PBEsol predicts that In₁₁Nb₅ [P4mm] has a ΔEf of 0.07 eV/atom.